DFT results

transition-state theory on HSE06-D3(BJ)//r2SCAN+rVV10 gives the reaction O-H* + HfCl4 → O-HfCl3* + HCl at a full inhibitor layer of butyltrihydroxysilane (bound by Si(nBu)(OH)3 + H* → SiC4H11O2* + H2O; 2.8 per nm²), less one molecule per cell, on amorphous SiO2 with 4.1 OH/nm² (1.45 nm² supercell, gas pressure 10 Pa) (remark: not checked against measurements; one patch of a glass that a learned potential made; the slab has a lower form; with estimated vibrations) an Arrhenius activation energy for desorption of the gaseous product at 250 °C of 0.34 eV and a log10 of the rate coefficient for desorption of the gaseous product in s⁻¹ at 250 °C of 12.4.
transition-state theory on r2SCAN+rVV10 predicts that the reaction O-H* + Ru(EtCp)2 → O-Ru(EtCp)* + EtCpH (Ru(EtCp)2 = bis(ethylcyclopentadienyl)ruthenium) at a full inhibitor layer of butanethiol (bound by BuSH + OH* → C4H9S* + H2O; 3.3 per nm²), less one molecule per cell, on amorphous HfO2 with 6.7 OH per nm² (1.19 nm² cell, gas at 10 Pa) (remark: not checked against measurements; one patch of a glass that a learned potential made; with estimated vibrations) has an Arrhenius activation energy for desorption of the gaseous product at 250 °C of 1.57 eV, a log10 of the pre-exponential of the product desorption step in s⁻¹ at 250 °C of 18.7 and a log10 of the rate coefficient for desorption of the gaseous product in s⁻¹ at 250 °C of 3.6.
transition-state theory on HSE06-D3(BJ)//r2SCAN+rVV10 predicts that the reaction N-H* + SiH3Me → N-SiH2Me* + H2 (SiH3Me = methylsilane) on amorphous Si3N4 surface with 4.3 NH2 nm⁻² and 4.3 NH nm⁻² (1.16 nm² supercell, gas pressure 10 Pa) (remark: not checked against measurements; its edge-sharing tetrahedra may be unusually reactive; one patch of a glass that a learned potential made; the slab has a lower form) has an Arrhenius activation energy for desorption of the gaseous product at 250 °C of 0.02 eV and a log10 of the rate coefficient for desorption of the gaseous product in s⁻¹ at 250 °C of 12.5.
transition-state theory on optB88-vdW//r2SCAN+rVV10 predicts that the reaction O-H* + MoO2Cl2 → O-MoO2Cl* + HCl at a full inhibitor layer of trichloro(propyl)silane (bound by Si(nPr)Cl3 + H* → SiC3H7Cl2* + HCl; 2.7 per nm²), less one molecule per cell, on amorphous Al2O3 with 7.2 OH/nm² (1.11 nm² supercell, gas pressure 10 Pa) (remark: not checked against measurements; one patch of a glass that a learned potential made; the slab has a lower form; with estimated vibrations) has an Arrhenius activation energy for desorption of the gaseous product at 400 °C of 0.56 eV and a log10 of the rate coefficient for desorption of the gaseous product in s⁻¹ at 400 °C of 12.0.
transition-state theory on optB88-vdW//r2SCAN+rVV10 gives the reaction O-H* + RuCpEt(CO)2 → O-RuEt(CO)2* + CpH (RuCpEt(CO)2 = dicarbonyl(cyclopentadienyl)(ethyl)ruthenium) on hydroxylated ZrO2(-111) in the monoclinic phase, with 4.5 bridging OH/nm² (1.33 nm² supercell, gas pressure 10 Pa) (remark: not checked against measurements) an Arrhenius activation energy for desorption of the gaseous product at 250 °C of 0.81 eV and a log10 of the rate coefficient for desorption of the gaseous product in s⁻¹ at 250 °C of 9.8.
transition-state theory on optB88-vdW//r2SCAN+rVV10 predicts that the reaction O-H* + MoCl5 → O-MoCl4* + HCl on amorphous WO3 with 4.1 OH per nm² (a model of tungsten's native oxide) (1.46 nm² cell, gas at 10 Pa) (remark: not checked against measurements; one patch of a glass that a learned potential made) has an Arrhenius activation energy for desorption of the gaseous product at 250 °C of 0.33 eV and a log10 of the rate coefficient for desorption of the gaseous product in s⁻¹ at 250 °C of 11.7.
transition-state theory on optB88-vdW//r2SCAN+rVV10 predicts that the reaction O-H* + Ru(EtCp)2 → O-Ru(EtCp)* + EtCpH (Ru(EtCp)2 = bis(ethylcyclopentadienyl)ruthenium) at a full inhibitor layer of 3-hexyne (bound by hexyne + H* → C6H11*; 2.7 per nm²), less one molecule per cell, on amorphous TiO2 with 4.1 OH/nm² (1.46 nm² supercell, gas pressure 10 Pa) (remark: not checked against measurements; one patch of a glass that a learned potential made; the separated products may be too high; with estimated vibrations) has an Arrhenius activation energy for desorption of the gaseous product at 250 °C of 1.49 eV and a log10 of the rate coefficient for desorption of the gaseous product in s⁻¹ at 250 °C of 3.9.
transition-state theory on rev-vdW-DF2//r2SCAN+rVV10 gives the reaction O-H* + HfI4 → O-HfI3* + HI on TiN(111) + 1 ML O (next-layer N sites) + 1/3 ML H (on O) (0.93 nm² supercell, gas pressure 10 Pa) (remark: not checked against measurements) an Arrhenius activation energy for desorption of the gaseous product at 250 °C of 0.26 eV and a log10 of the rate coefficient for desorption of the gaseous product in s⁻¹ at 250 °C of 12.2.